With r²SCAN, we obtain for MgZnO2 (Pmc2₁) with Mo replacing 3.12% of the Mg atoms, a dopant density of 6.6×10²⁰ cm⁻³ (ordered alloy, periodic array of neutral dopants, at the undoped r2SCAN lattice, site symmetry 1, no spin-orbit coupling) (remark: not checked against measurements; another form is close in energy, and other methods may prefer it) a mean energy of the third-lowest majority-spin Mo d conduction-band level relative to the VBM of 4.55 eV, a bottom of the third-lowest majority-spin Mo d level in the conduction band (above the valence band edge) of 4.39 eV, a top of the third-lowest majority-spin Mo d level in the conduction band (above the valence band edge) of 4.82 eV, an occupation of the third-lowest majority-spin Mo d level in the CB of 0.0 % and a share on Mo of the third-lowest majority-spin Mo d level in the conduction band of 46 %.